First-principles data

Task: estimate the LAK on r²SCAN geometries result for an O atom (bonded to 1 In and 3 Zn; 3.74 Å from the defect) at interstitial H (charge -1; as a hydroxyl; nearest metals In at 2.3 Å, Zn at 2.3 Å, Zn at 2.6 Å, In at 2.7 Å and In at 2.8 Å) in amorphous indium gallium zinc oxide with an atomic ratio of In:Ga:Zn = 3:1:1 (remark: such values missed their lab check; a learned potential made the glass; it may ionize in a larger cell; metals trap two of the electrons, and in HSE06 such forms are almost never as stable as charge +1).
Answer: ¹⁷O quadrupole coupling C_Q (eQV_zz/h) 1.57 MHz

Q: What does LAK on r²SCAN geometries give for an O atom (bonded to 2 Ga and 1 Zn; 3.52 Å from the defect) at interstitial H (charge +1; as a hydroxyl; nearest metals Zn at 2.4 Å, Zn at 2.4 Å, Zn at 2.6 Å, Ga at 2.7 Å and Zn at 2.7 Å) in a-Ga-Zn-O (cation ratio Ga:Zn = 1:1) (remark: such values missed their lab check; a learned potential made the glass; includes a lasting rearrangement of the glass)?
A: The ¹⁷O quadrupole coupling C_Q (eQV_zz/h) is 5.54 MHz.

Task: estimate the r2SCAN result for an O atom (bonded to 1 In and 3 Ga; to 3 Ga without the defect; 2.42 Å from the defect) at an O vacancy holding one H (charge +1; as H on metal; the missing O was bonded to 1 In and 2 Ga; nearest metals Ga at 1.8 Å, Ga at 1.9 Å, In at 2.1 Å, Ga at 3.0 Å and Ga at 3.3 Å) in a-In-Ga-O (cation ratio In:Ga = 1:2) (remark: such values missed their lab check; a learned potential made the glass).
Answer: ¹⁷O quadrupole coupling C_Q (eQV_zz/h) 3.46 MHz and asymmetry ηQ of the quadrupole coupling tensor 0.14

Q: What does LAK on r²SCAN geometries give for an O atom (bonded to 3 Ga; 2.38 Å from the defect) at an O vacancy (charge +2; the missing O was bonded to 3 Ga; nearest metals Ga at 1.9 Å, Ga at 2.6 Å, Ga at 2.8 Å, Ga at 3.0 Å and Ga at 3.0 Å) in a-Ga-Zn-O (cation ratio Ga:Zn = 5:1) (remark: such values missed their lab check; a learned potential made the glass; includes a lasting rearrangement of the glass)?
A: The ¹⁷O quadrupole coupling C_Q (eQV_zz/h) is 6.34 MHz.

Task: estimate the r2SCAN result for an O atom (bonded to 3 In and 1 Zn at 2.05 to 2.17 Å) in a-In-Zn-O (cation ratio In:Zn = 2:1) (defect-free quenched configuration #3) (remark: such values missed their lab check; a learned potential made the glass).
Answer: ¹⁷O quadrupole coupling C_Q (eQV_zz/h) 1.71 MHz and asymmetry ηQ of the quadrupole coupling tensor 0.72

Q: What does LAK on r²SCAN geometries give for an O atom (bonded to 1 In, 1 Ga and 1 Zn; 3.61 Å from the defect) at an O vacancy (charge 0; the missing O was bonded to 3 In; nearest metals In at 1.9 Å, In at 1.9 Å, In at 2.3 Å, Zn at 3.5 Å and Zn at 3.5 Å) in amorphous indium gallium zinc oxide with an atomic ratio of In:Ga:Zn = 3:1:2 (remark: such values missed their lab check; a learned potential made the glass)?
A: The ¹⁷O quadrupole coupling C_Q (eQV_zz/h) is 4.90 MHz.

Q: What does r2SCAN give for an O atom (bonded to 2 In and 1 Ga; 2.98 Å from the defect) at an O vacancy holding one H (charge +1; as H on metal; the missing O was bonded to 1 In and 2 Ga; nearest metals Ga at 1.9 Å, Ga at 2.5 Å, In at 2.6 Å, In at 2.9 Å and Ga at 3.6 Å) in amorphous In-Ga oxide (In:Ga = 2:1) (remark: such values missed their lab check; a learned potential made the glass)?
A: The ¹⁷O quadrupole coupling C_Q (eQV_zz/h) is 4.14 MHz and the asymmetry ηQ of the quadrupole coupling tensor is 0.59.

Q: What does r2SCAN give for an O atom (bonded to 2 Ga and 2 Zn at 1.87 to 2.50 Å) in amorphous indium gallium zinc oxide with an atomic ratio of In:Ga:Zn = 1:4:1 (defect-free quenched configuration #7) (remark: such values missed their lab check; a learned potential made the glass)?
A: The ¹⁷O quadrupole coupling C_Q (eQV_zz/h) is 4.45 MHz and the asymmetry ηQ of the quadrupole coupling tensor is 0.42.

Q: What does r2SCAN give for an O atom (bonded to 2 In and 1 Ga; 3.00 Å from the defect) at an O vacancy (charge 0; the missing O was bonded to 3 In and 1 Zn; nearest metals In at 1.9 Å, In at 2.2 Å, Zn at 2.5 Å, In at 2.6 Å and Ga at 3.2 Å) in amorphous indium gallium zinc oxide with an atomic ratio of In:Ga:Zn = 4:1:1 (remark: such values missed their lab check; a learned potential made the glass)?
A: The ¹⁷O quadrupole coupling C_Q (eQV_zz/h) is 5.24 MHz and the asymmetry ηQ of the quadrupole coupling tensor is 0.23.

Q: What does r2SCAN give for an O atom (bonded to 4 In; 3.57 Å from the defect) at an O vacancy holding one H (charge +1; as H on metal; the missing O was bonded to 4 In; nearest metals In at 2.2 Å, In at 2.4 Å, In at 2.6 Å, In at 2.7 Å and Ga at 2.9 Å) in a-In-Ga-O (cation ratio In:Ga = 3:1) (remark: such values missed their lab check; a learned potential made the glass)?
A: The ¹⁷O quadrupole coupling C_Q (eQV_zz/h) is 2.85 MHz and the asymmetry ηQ of the quadrupole coupling tensor is 0.73.

Q: What does HSE06 on r²SCAN geometries give for an O atom (bonded to 2 In, 1 Ga and 1 Zn; to 1 In, 1 Ga and 1 Zn without the defect; 3.72 Å from the defect) at an O vacancy (charge +2; the missing O was bonded to 1 Ga and 2 Zn; nearest metals Zn at 2.0 Å, Ga at 2.4 Å, Zn at 2.7 Å, Zn at 2.8 Å and Ga at 3.3 Å) in amorphous indium gallium zinc oxide with an atomic ratio of In:Ga:Zn = 2:1:3 (remark: such values missed their lab check; a learned potential made the glass; includes a lasting rearrangement of the glass)?
A: The ¹⁷O quadrupole coupling C_Q (eQV_zz/h) is 4.11 MHz.

Q: What does LAK on r²SCAN geometries give for an O atom (bonded to 2 Ga and 2 Zn; to 1 In, 2 Ga and 1 Zn without the defect; 3.40 Å from the defect) at an O vacancy (charge 0; the missing O was bonded to 2 In, 1 Ga and 1 Zn; nearest metals In at 1.9 Å, Ga at 2.2 Å, Zn at 2.4 Å, In at 2.8 Å and Ga at 3.5 Å) in amorphous indium gallium zinc oxide with an atomic ratio of In:Ga:Zn = 2:3:1 (remark: such values missed their lab check; a learned potential made the glass)?
A: The ¹⁷O quadrupole coupling C_Q (eQV_zz/h) is 3.71 MHz.